{"compound": "the reaction CO* → C* + O* on Mo(110) precovered with 10.7 O per nm²", "system": "1.12 nm² cell", "method": "rev-vdW-DF2", "remark": "not checked against measurements; the layer has a lower arrangement that the search missed", "energy of reaction with all species adsorbed separately [eV]": -1.48}